Calculated properties

Task: estimate the r2SCAN+rVV10 result for Cs₂HgAlBr₆ (111) (Fm3̄m).
Answer: surface energy γ 0.16 J/m^2

Task: estimate the r2SCAN+rVV10 result for Bi₂Se₃ (0001) (R3̄m).
Answer: surface energy γ 0.15 J/m^2

Q: What does r2SCAN meta-GGA give for the (21-30) surface of BaAg2Zn3 (P6/mmm) (remark: perhaps lowered by a distortion)?
A: The surface energy γ is 0.65 J/m^2.

Q: What does r2SCAN meta-GGA give for ZnAl₂GeN₄ (010) (Pmn2₁)?
A: The surface energy γ is 1.98 J/m^2.

Q: What does r2SCAN meta-GGA give for the (10-13) surface of Fe3Ni (P63/mmc) (remark: perhaps lowered by a distortion)?
A: The surface energy γ is 2.22 J/m^2.

Q: What does r2SCAN+U give for the (001) surface of monoclinic FePO4 (P21/c)?
A: The surface energy γ is 0.63 J/m^2.

Q: What does r2SCAN+rVV10 give for the (001) surface of chalcopyrite Ga2AsP (I-42d)?
A: The surface energy γ is 1.25 J/m^2.

Task: estimate the DFT (PBEsol) result for the (010) surface of Hf3AlO (Cmcm).
Answer: surface energy γ 1.67 J/m^2

Q: What does r2SCAN meta-GGA give for Tl₂SeCl₆ (110) (Fm3̄m)?
A: The surface energy γ is 0.10 J/m^2.

Q: What does r2SCAN meta-GGA give for HfZrO₄ (110) (P1̄)?
A: The surface energy γ is 1.51 J/m^2.

Task: estimate the r2SCAN meta-GGA result for CaRh₂Si (010) (Pnma).
Answer: surface energy γ 1.30 J/m^2

Q: What does r2SCAN meta-GGA give for the (010) surface of Ti5As3 (Pnma)?
A: The surface energy γ is 1.26 J/m^2.

Task: estimate the r2SCAN meta-GGA result for the (111) surface of Cu3AsSe4 (I-42m).
Answer: surface energy γ 0.33 J/m^2

Task: estimate the r2SCAN meta-GGA result for NdNiSi₂ (110) (Cmcm) (spin-restricted).
Answer: surface energy γ 1.47 J/m^2

Q: What does r2SCAN meta-GGA give for the (001) surface of CuZn2AlS4 (I-42m)?
A: The surface energy γ is 0.77 J/m^2.

Q: What does r2SCAN meta-GGA give for Mg₂CdZnSe₄ (110) (I4̄2m)?
A: The surface energy γ is 0.47 J/m^2.

Q: What does r2SCAN+rVV10 give for In₃Se₂S₂ (100) (C2/m)?
A: The surface energy γ is 0.32 J/m^2.

Q: What does r2SCAN meta-GGA give for Y₃NiGa₁₀ (102) (Pmmm) (spin-restricted)?
A: The surface energy γ is 1.13 J/m^2.

Task: estimate the r2SCAN+rVV10 result for AgHg₂InSe₄ (101) (I4̄2m) (remark: perhaps lowered by a distortion).
Answer: surface energy γ 0.35 J/m^2

Q: What does r2SCAN+rVV10 give for Pd₅Au (131) (Cmmm)?
A: The surface energy γ is 1.78 J/m^2.

Q: What does r2SCAN meta-GGA give for the (11-20) surface of Ni3Sn-type La3Al (P63/mmc)?
A: The surface energy γ is 0.89 J/m^2.

Q: What does r2SCAN+rVV10 give for SbTeSe₃ (102) (P1̄)?
A: The surface energy γ is 0.24 J/m^2.

Task: estimate the r2SCAN+rVV10 result for HfTaFe₄ (0001) (P3̄m1).
Answer: surface energy γ 3.01 J/m^2

Task: estimate the r2SCAN meta-GGA result for SrPd₂Sb₂ (101) (P4/nmm).
Answer: surface energy γ 0.74 J/m^2

Task: estimate the r2SCAN meta-GGA result for WMo (201) (Cmmm).
Answer: surface energy γ 3.70 J/m^2

Task: estimate the r2SCAN meta-GGA result for garnet-type Na₃Ga₃Te₂O₁₂ (110) (remark: perhaps lowered by a distortion).
Answer: surface energy γ 1.58 J/m^2

Task: estimate the r2SCAN meta-GGA result for LaCu₂Ga₅ (103) (Immm).
Answer: surface energy γ 0.74 J/m^2

Task: estimate the r2SCAN meta-GGA result for the (100) surface of Mn8Rh (I4/mmm).
Answer: surface energy γ 1.55 J/m^2

Task: estimate the r2SCAN meta-GGA result for HfMn₃Pd₁₂ (101) (P4/mmm).
Answer: surface energy γ 1.86 J/m^2

Task: estimate the r2SCAN meta-GGA result for the (11-1) surface of Sr2MgGe2N2 (P21/m).
Answer: surface energy γ 0.60 J/m^2

Q: What does r2SCAN meta-GGA give for KAgSn₃ (101) (I4mm)?
A: The surface energy γ is 0.43 J/m^2.

Task: estimate the DFT (PBEsol) result for Sc₅Ge₂Te₂ (100) (Cmce).
Answer: surface energy γ 0.58 J/m^2